{"compound": "YSc2GaN", "space_group": "No. 123", "system": "neutral Y antisite on the Sc site (Y_Sc), 30 atoms/cell", "method": "r2SCAN+D3(BJ)-ATM", "electronic density of states near the Fermi level (within about 0.4 eV) [states/eV per atom]": 0.434}
{"compound": "La8Pt5AuPb2", "space_group": "Fmm2", "method": "HSE06 hybrid DFT", "electronic density of states near the Fermi level (within about 0.4 eV) [states/eV per atom]": 0.586}
{"compound": "Mn4Co8ZnIn3", "space_group": "No. 221", "method": "DFT (PBEsol)", "electronic density of states near the Fermi level (within about 0.4 eV) [states/eV per atom]": 1.025, "spin polarisation of the electronic states near the Fermi level [%]": 24.17, "maximum local spin moment [Bohr magnetons]": 3.145, "E_MAE (easy axis > 0) [meV per atom]": 0.000, "uniaxial magnetocrystalline anisotropy constant K_u (positive for easy axis) [MJ/m³]": 0.000, "atomic orbital magnetic moment (most magnetic element) [Bohr magnetons]": 0.021}
{"compound": "NiSe", "space_group": "No. 164", "method": "DFT-LDA", "electronic density of states near the Fermi level (within about 0.4 eV) [states/eV per atom]": 0.848}
{"compound": "Y6As2SbBi3", "space_group": "No. 2", "system": "neutral Sb antisite on the As site (Sb_As), 36 atoms/cell", "method": "r2SCAN meta-GGA", "electronic density of states near the Fermi level (within about 0.4 eV) [states/eV per atom]": 0.134}
{"compound": "TaNi", "space_group": "No. 194", "system": "substitutional Pd impurity at the Ni site (Pd_Ni), 1-in-18 replacement", "method": "r2SCAN meta-GGA", "electronic density of states near the Fermi level (within about 0.4 eV) [states/eV per atom]": 1.034}
{"compound": "Hf7TiC6N2", "space_group": "No. 8", "method": "r2SCAN meta-GGA", "electronic density of states near the Fermi level (within about 0.4 eV) [states/eV per atom]": 0.142}
{"compound": "MnSnSb2O8", "space_group": "No. 65", "method": "r2SCAN+rVV10", "remark": "not the ground state", "electronic density of states near the Fermi level (within about 0.4 eV) [states/eV per atom]": 0.156, "spin polarisation of the electronic states near the Fermi level [%]": 89.09, "maximum local spin moment [Bohr magnetons]": 4.224}
{"compound": "Zr6CoIn2", "space_group": "No. 189", "system": "substitutional Hf impurity at the Zr site (Hf_Zr) (13-fold site), 1-in-18 replacement", "method": "r2SCAN meta-GGA", "electronic density of states near the Fermi level (within about 0.4 eV) [states/eV per atom]": 1.060}
{"compound": "Ta5Ru6Pt", "space_group": "No. 12", "method": "r2SCAN meta-GGA", "electronic density of states near the Fermi level (within about 0.4 eV) [states/eV per atom]": 0.539}
{"compound": "MgLa7", "space_group": "No. 225", "system": "neutral La antisite on the Mg site (La_Mg), 32 atoms/cell", "method": "HSE06 hybrid DFT", "electronic density of states near the Fermi level (within about 0.4 eV) [states/eV per atom]": 1.071}
{"compound": "ZrTi2TaN4", "space_group": "No. 10", "system": "substitutional Bi impurity at the Ta site (Bi_Ta), 1-in-4 replacement", "method": "DFT (PBEsol)", "electronic density of states near the Fermi level (within about 0.4 eV) [states/eV per atom]": 0.396}